Calculated properties

Compound & Space group & Method & Remark & Density of states within about 0.2 eV of the Fermi level [states/eV per atom] \\
\hline
A15 Mo3Pt & Pm-3n & r²SCAN & doubtful: the average over energy may be far from the value at the Fermi level itself, and can even change the other way & 1.037 \\